{"compound": "interface between largely disordered TlW and a-ZrO2, interfacial oxygen 4.5 nm⁻²", "method": "DFT-r2SCAN", "remark": "a learned potential made the glass", "work function of the parted electrode [eV]": 4.398}